{"compound": "gas-phase ion-pair formation e⁻ + AlMe2(NMe3) → AlMe(NMe3)⁺ + CH3⁻ + e⁻", "method": "PBE0-D3(BJ)//ωB97X-D3(BJ)", "remark": "not checked against measurements", "thermochemical onset at 0 K [eV]": 8.30}